When Sr2CaNb4O8Te in P2_1/m is calculated with r²SCAN, the volume per atom is 15 Å^3/atom.

When Sr3CaHf4O12 in Pm is calculated with HSE06, the volume per atom is 13 Å^3/atom.